Simulation summary

When TaC (Fm-3m) is measured, the formation enthalpy is -35 kcal/mol (298 K). We ran revPBE on WC-type tantalum carbide and found that its ΔH$_f$ is -0.26 eV atom⁻¹.

We ran DFT-PBEsol on lithium magnesium nitride (space group Pnma) (-4.5% biaxial strain in the (100) plane, other dimensions held) and found that its softest optical mode frequency at q = 0 (negative if unstable) is 181.7 cm^-1 and its mean high-frequency relative permittivity is 4.877.